DFT results

Calculations on the aqueous half-reaction [Cu(C9H6NO)(H2O)3]⁺ + e⁻ ⇌ [Cu(C9H6NO)(H2O)] + 2 H2O (ligand, in any protonation state: 8-hydroxyquinolinate) with ωB97M-V/SMD//B3LYP-D4 with 12 explicit outer waters (remark: the method's mean absolute error on like measurements is 0.19 V) yield a standard reduction potential vs. SHE of -0.15 V.
With ωB97M-V/SMD//B3LYP-D4 with 12 explicit outer waters, we obtain for the aqueous [TiOF3(OH)]²⁻/[TiF3(OH)2]²⁻ couple with H⁺ uptake (remark: the method's mean absolute error on like measurements is 0.19 V) a standard reduction potential vs. SHE of -0.52 V.
Calculations on the aqueous half-reaction [Ru(NH3)2(H2O)4]⁴⁺ + e⁻ ⇌ [Ru(NH3)2(H2O)4]³⁺ with PBE0-D3(BJ)/SMD//B3LYP-D4 with no outer waters and a literature proton hydration energy (remark: the same calculation in ωB97M-V/SMD missed its lab check; the method's mean absolute error on like measurements is 0.38 V) yield a standard reduction potential vs. SHE of 2.64 V.
Calculations on the aqueous half-reaction [VOF(OH)2] + H2O + e⁻ ⇌ [VOF(OH)2(H2O)]⁻ with LC-ωPBE-D3(BJ)/SMD//B3LYP-D4 with no outer waters and a literature proton hydration energy (remark: the same calculation in ωB97M-V/SMD missed its lab check; the method's mean absolute error on like measurements is 0.44 V) yield a standard reduction potential vs. SHE of 0.33 V.